Within r2SCAN, the (1 1 -4) surface plane of Cu10Hg3Zn2Sn5S20 in C2, no. 5 (top layer Cu10S10, then Hg3Zn2Sn5S10, from the bulk band edges) is found to have a VBM depth below vacuum of 5.60 eV.